crystal  symmetry  method  result  observed
Mg₂TeCl₂  P3̄m1  HSE06+D3(BJ)  E_f -1.57 eV per atom  -
HfZnCu₂Se₃Te  Cm  HSE06  theoretical band gap E_g 1.40 eV  -
ordered CoGa₀.₂Al₀.₈  P4/mmm  PET-OMat-S (machine-learned potential)  lowest ω_opt(Γ) (< 0 if imaginary) 97.46 cm⁻¹  -
Xe  P6₃/mmc  HSE06+D3  theoretical band gap E_g 7.38 eV  Xe (solid): band gap 9.3 eV (at normal density)